Simulation summary

Formula; Case; Functional; Remark; ¹⁷O QCC (C_Q) [MHz]
amorphous InGaZnO₄ with a low mass density of 4.75 g cm⁻³; "O atom (bonded to 2 In, 1 Ga and 1 Zn; 3.26 Å from the defect) at an O vacancy (charge +2; the missing O was bonded to 1 In, 1 Ga and 1 Zn; nearest metals Zn at 2.0 Å, In at 2.3 Å, Ga at 2.9 Å, Zn at 3.2 Å and Ga at 3.3 Å)"; LAK on r²SCAN geometries; "such values missed their lab check; a learned potential made the glass; the sign means little, as η is near 1"; -1.27